Calculations on PtW<sub>15</sub>C<sub>16</sub> (Fmm2) with r2SCAN meta-GGA yield a mean atomic volume of 10.4 A^3/atom.
Calculations on Tb<sub>5</sub>Se<sub>4</sub> (R-3m) with r²SCAN+rVV10 yield a mean atomic volume of 25.1 A^3/atom.